CHCCHCHO + O → CHCCHCO + OH reaction with all species adsorbed on Rh(100) by rev-vdW-DF2 -> d(C–H) at the transition state for the bond being cleaved 1.47 Å, hydrogen-oxygen distance in the activated complex (bond being formed) 1.18 Å, abs(ν_imag) at the TS, rigid slab 1267 cm⁻¹, Bader charge on the adsorbate in the transition state (net) -1.26 e, change in forward activation energy on including zero-point energy -0.14 eV
reaction Ir(CH2CHCHCH2)(Cp)* → Ir(CH2CHCCH2)(Cp)* + H* on Ir(111) precovered with 1.9 (Cp) per nm², A = 1.61 nm² by rev-vdW-DF2 (remark: the layer has a lower arrangement that the search missed) -> d(C–H) at the transition state for the bond being cleaved 1.40 Å, abs(ν_imag) at the TS, rigid slab 222 cm⁻¹, Bader charge on the adsorbate in the transition state (net) 0.00 e, change in forward activation energy on including zero-point energy -0.17 eV